Simulation summary

We ran r2SCAN on HfZrMn3Ge4 (space group Fmm2) and found that its net magnetic moment μ is 0.6 μB/atom.

When PbGe3O8 (space group C2/m, #12) (ε_[010] = -0.8%, uniaxial) is calculated with r2SCAN, the harmonic average of the effective mass of holes over crystal directions is 1.452 m_0, the E(ε) − E(0) is 0.787 meV/atom and the uniaxial stress σ (positive in tension) is -2.879 GPa.

When C18H8B2N4O4 (space group P-1) (at 2 GPa) is calculated with EV93, the computed bandgap is 0.4 eV.

We ran LDA on Ti2Nb2MoNi (space group P4mm, #99) (+3% (110) biaxial strain) and found that its DOS within ~0.2 eV of EF is 1.051 states/eV per atom.

When Mo2Ag3Co3 (space group Amm2) is calculated with TM, the net magnetic moment μ is 0.3 μB/atom.

We ran HSE06 on NaAc2FeS6 (space group Fm-3m, #225) and found that its computed bandgap is 0.0 eV.

We ran r2SCAN on TaNbW6 (space group P4/mmm, #123) (+1% (001) biaxial strain) (remark: doubtful: the k-mesh, or the interpolation on it, may be too coarse) and found that its DOS within ~0.2 eV of EF is 0.356 states/eV per atom.

We ran r2SCAN on silicon tetrafluoride (space group C2/c, #15) (remark: doubtful) and found that its harmonic average of the effective mass of holes over crystal directions is 6.789 m_0.